Computed values

| compound | symmetry | functional | result |
|---|---|---|---|
| rhombohedral sodium thallium selenide (NaTlSe2) | R-3m | r2SCAN | calculated band gap 0.4 eV |
| elpasolite Cs2LiLuCl6 | - | HSE06 | calculated minimum vertical gap between the valence and conduction bands 6.72 eV |